Within r2SCAN+rVV10, Cu2MgSnTe4 [I-4] is found to have a modulus of rigidity (G) of 19.8 GPa, an elastic modulus of 52.4 GPa, a Poisson's coefficient ν of 0.32, a density ρ of 5.50 g/cc, a bulk modulus under hydrostatic loading of 49.8 GPa and a universal elastic anisotropy index of 0.82.

Within HSE06, hexagonal Ga3O3N [P-6] is found to have a calculated E_gap of 2.7 eV.

orthorhombic CsRb2Te2 [Cmcm] was studied in r2SCAN+rVV10, where its Te 5p orbital occupancy per atom equals 5.0 and its mean energy of the filled tellurium 5p states measured from the Fermi level equals -2.18 eV.

Within r2SCAN, orthorhombic CaPd6In6 [Immm] is found to have an electric field gradient (EFG) V_zz at calcium nuclei of -1.17 ×10²¹ V/m², an asymmetry parameter of the electric field gradient at Ca of 0.14, an absolute value of eQV_zz/h at the calcium nucleus of 1.15 MHz and a Ca NQR frequency ν_NQR (highest line) of 0.247 MHz.

Within r2SCAN, monoclinic UTiO5 [C2/c] is found to have an enthalpy of formation of -3.3 eV atom⁻¹.

Within r2SCAN+rVV10, trigonal CsTlCeBr6 [P-31c] is found to have a Ce 4f orbital occupancy per atom of 1.0, an occupied Ce 4f band center relative to the valence band maximum of -0.83 eV, a Br 4p orbital occupancy per atom of 5.3 and an occupied Br 4p band center relative to the valence band maximum of -1.27 eV.

rhombohedral YIrH6 [R-3m] was studied in HSE06, where its calculated E_gap equals 2.9 eV.

trigonal TiTa3In2C2 [P3m1] was studied in r2SCAN, where its In 5p orbital occupancy per atom equals 2.3, its mean energy of the filled indium 5p states measured from the Fermi level equals -3.69 eV, its C 2p orbital occupancy per atom equals 3.3 and its mean energy of the filled carbon 2p states measured from the Fermi level equals -4.92 eV.